* a shorted capacitor of polar (Pca21) ZrO2 (111) between Ag(111) electrodes, 6 cation planes thick, fcc Ag strained to fit the film, abrupt single-domain model, polarization counted from cubic fluorite: r2SCAN+rVV10 (remark: not checked against measurements) average out-of-plane polar displacement of cations relative to anions in the bulk 0.17 Å
* MFM capacitor at 0 V (ferroelectric: tetragonal P4mm KNbO₃ (001), both electrodes: V (001)), 16 cation planes thick, ending in NbO2 below and KO above, bcc V strained to fit the film, abrupt single-domain model, polarized away from the top interface: r2SCAN+rVV10 (remark: not checked against measurements) average out-of-plane polar displacement of cations relative to anions in the bulk 0.14 Å
* a shorted capacitor of wurtzite Zn0.67Mg0.33O (0001) between Zr-ended ZrB2(0001) electrodes, 8 cation planes thick, ordered alloy with zigzag chains of the rarer cation, AlB2-type ZrB2 strained to fit the film, single domain: r2SCAN+rVV10 (remark: not checked against measurements) average out-of-plane polar displacement of cations relative to anions in the bulk 0.61 Å
* MFM capacitor at 0 V (ferroelectric: tetragonal P4mm PbZr₀.₅Ti₀.₅O₃ (001), both electrodes: V (001)), 16 cation planes thick, ending in (Zr,Ti)O2 below and PbO above, ordered alloy, bcc V strained to fit the film, single domain, polarized toward the top interface: r2SCAN+rVV10 (remark: not checked against measurements) average out-of-plane polar displacement of cations relative to anions in the bulk 0.42 Å
* (0001)-oriented wurtzite Zn₀.₆₇Mg₀.₃₃O between short-circuited aluminum-terminated RuAl(001) electrodes, 8-cation-layer monodomain film, minority cations ordered in zigzag chains, sharp interfaces, CsCl-structure RuAl electrodes strained to the film lattice: r2SCAN+rVV10 (remark: not checked against measurements) average out-of-plane polar displacement of cations relative to anions in the bulk 0.61 Å